Crystal & Case & Theory & Remark & Quadrupole coupling C_Q of ⁷¹Ga [MHz] \\
\hline
non-crystalline In–Ga–Zn oxide with [In]:[Ga]:[Zn] = 2:3:1 & Ga atom (bonded to 5 O at 1.89 to 2.07 Å), sample 7, generated by quenching, no defect introduced & LAK on r²SCAN geometries & such values missed their lab check; a learned potential made the glass & -20.6 \\
amorphous indium gallium oxide with an atomic In:Ga ratio of 1:2 & Ga atom (bonded to 5 O; 3.07 Å from the defect) at interstitial H (charge -1; as H on metal; nearest metals Ga at 1.6 Å, Ga at 2.2 Å, Ga at 2.6 Å, In at 2.8 Å and Ga at 3.1 Å) & LAK on r²SCAN geometries & such values missed their lab check; a learned potential made the glass; usually not the lowest form at this charge & -15.0 \\